Calculated properties

formula & space group & method & remark & result \\
\hline
KTaN$_2$ & I$\bar{4}$2d & PBEsol & without LO-TO splitting & highest zone-center phonon frequency 1023 cm-1 \\
TiRu2Al3 & P4/mmm & rSCAN & - & formation energy -0.64 eV/atom \\